{"compound": "CaY2Au", "space_group": "Cmcm", "method": "r²SCAN", "B0 [GPa]": 41}
{"compound": "Tb4MgIr", "space_group": "F-43m", "method": "r²SCAN", "B0 [GPa]": 60}
{"compound": "V-Co-Rh-Ga compound VCoRhGa", "space_group": "F4̄3m", "method": "r²SCAN", "B0 [GPa]": 213}
{"compound": "Sr2Ag2Zn3", "space_group": "C2/m", "method": "r²SCAN", "B0 [GPa]": 38}
{"compound": "scandium iron silicide ScFe₂Si₂", "space_group": "I4/mmm", "method": "r²SCAN", "B0 [GPa]": 133}
{"compound": "yttrium indium carbide Y₉In₃C₂", "space_group": "P3̄m1", "method": "r²SCAN", "B0 [GPa]": 66}
{"compound": "Ca-Ag-Al compound Ca₄Ag₃Al", "space_group": "Pmm2", "method": "r²SCAN", "B0 [GPa]": 36}
{"compound": "Y-Ru-Zn compound Y₃RuZn₂", "space_group": "P4/mmm", "method": "r²SCAN", "B0 [GPa]": 78}
{"compound": "Mg-Ni-Ir-Sn compound MgNiIrSn", "space_group": "I4̄m2", "method": "r²SCAN", "B0 [GPa]": 159}
{"compound": "Sr-Zn-Ga compound Sr₂Zn₅Ga₃", "space_group": "P4̄m2", "method": "r²SCAN", "B0 [GPa]": 58}
{"compound": "Y2ZnIn", "space_group": "P4/mmm", "method": "r²SCAN", "B0 [GPa]": 64}
{"compound": "RbC₂N₇O₆", "space_group": "P1̄", "method": "r²SCAN", "B0 [GPa]": 11}